When the product complex of the gas-phase silylation Ir(Me-amd)(CO)2 + SiH4 → Ir(SiH3)(CO)2 + HMe-amd (singlet; HMe-amd: N,N'-dimethylacetamidine, Me-amd: N,N'-dimethylacetamidinate) is calculated with ωB97X-D3(BJ), the r(H–N) for the bond made in the reaction is 1.02 angstrom and the Mayer bond order (MBO) of the H–N bond created during the reaction is 0.92.